C9H11NOS (P-1) by r2SCAN+rVV10 => electron mass (at 18° from the normal to the ac plane) 3.9 m_e, electron mass (at 11° from [1−11]) 7.9 m_e, electron mass (at 21° from a) 16 m_e